Simulation summary

Cd6STe5 [P3m1], neutral vacancy on the cadmium sublattice (site 4 of 6), 36 atoms per supercell, pure elements as reference by DFT-r2SCAN → formation energy E_f 2.84 eV
Mo4GaSe8 [I-4m2] by DFT-PBEsol (remark: doubtful: the cell's symmetry or starting geometry may have kept it from a lower structure) → density of electronic states g(E) within roughly 0.4 eV on either side of the Fermi level 0.550 states/eV per atom, spin polarization P close to the Fermi level -8.48 %
intermetallic SrAgBi [F-43m], (110) surface plane, film 10.0 angstroms in thickness by DFT-PBEsol → VBM depth below vacuum 3.78 eV
intermetallic Fe2Pd3Au [P4/mmm] by DFT-r2SCAN → E_f -0.14 eV/atom
intermetallic MgAg3ZnGa [P2_1/m], (100) surface plane, film 22.2 angstroms in thickness by r²SCAN+SOC → work function φ 4.14 eV
zinc bismuth fluoride ZnBi2F12 [P-1] by HISS+SOC → theoretical electronic band gap 5.20 eV
uranium cobalt germanide UCoGe [Pnma], (010) surface plane, film 4.3 angstroms in thickness by rVV10 → work function φ 4.39 eV
palladium cobalt germanide PdCoGe [P-62m], neutral cobalt-on-germanium antisite defect (next to 3 Co, 2 Ge and 6 Pd), periodic cell with 27 atoms by PBEsol+DMFT (remark: not the ground state) → maximum PM-phase persistent d-shell moment 1.563 μB, highest instantaneous on-site magnetic moment of the d electrons 1.852 μB
intermetallic BaMg2Ag4Zn [R-3m], substitutional gold impurity at the silver site (13-fold site), on 1 of 16 sublattice sites by DFT-PBEsol → substitution energy E_sub -0.62 eV
intermetallic TiAgCuGa [F-43m] by AM05 → density of electronic states g(E) within roughly 0.4 eV on either side of the Fermi level 0.582 states/eV per atom
HfTaSnS6 [P3m1], neutral S vacancy (site 1 of 6), 36-atom cell by rVV10 → density of electronic states g(E) within roughly 0.4 eV on either side of the Fermi level 0.387 states/eV per atom
intermetallic Sc3PdNi2 [P4/mmm], (101) surface plane, film 12.0 angstroms in thickness by rMS-RPBEl → work function φ 3.31 eV